With r2SCAN+DMFT at 600 K with U = 4.6 eV and a fixed double counting, we obtain for Ti9O17 (Cm) (u: 4.6, double counting: fixed, kelvin: 600) a magnetic-ion character at the poorer band edge in DMFT, set to 0 if gapless or if a wide band determines the gap of 0.00 %.

Calculations on CoNi4 (No. 87) (double counting: fixed, kelvin: 600) with r2SCAN+DMFT at 600 K with a fixed double counting yield a magnetic-ion character at the poorer band edge in DMFT, set to 0 if gapless or if a wide band determines the gap of 0.00 %.

Calculations on HfFeSi (No. 62) (double counting: fixed, kelvin: 600) with r2SCAN+DMFT at 600 K with a fixed double counting yield a magnetic-ion character at the poorer band edge in DMFT, set to 0 if gapless or if a wide band determines the gap of 0.00 %.

Calculations on FeNi8Ga3 (No. 123) (double counting: fixed, kelvin: 600) with r2SCAN+DMFT at 600 K with a fixed double counting yield a magnetic-ion character at the poorer band edge in DMFT, set to 0 if gapless or if a wide band determines the gap of 0.00 %.

Calculations on cubic antiperovskite Ni3CuN (double counting: fixed, kelvin: 600) with r2SCAN+DMFT at 600 K with a fixed double counting yield a magnetic-ion character at the poorer band edge in DMFT, set to 0 if gapless or if a wide band determines the gap of 0.00 %.

With r2SCAN+DMFT at 600 K with a fixed double counting, we obtain for Cr3Si-type Ti3Pt (double counting: fixed, kelvin: 600) a magnetic-ion character at the poorer band edge in DMFT, set to 0 if gapless or if a wide band determines the gap of 0.00 %.

With r2SCAN+DMFT at 600 K with a fixed double counting, we obtain for FeNi11Al4 (I4/mmm) (double counting: fixed, kelvin: 600) a magnetic-ion character at the poorer band edge in DMFT, set to 0 if gapless or if a wide band determines the gap of 0.00 %.

With r2SCAN+DMFT at 600 K with a fixed double counting, we obtain for Co2HfGe (Fm-3m) (double counting: fixed, kelvin: 600) a magnetic-ion character at the poorer band edge in DMFT, set to 0 if gapless or if a wide band determines the gap of 0.00 %.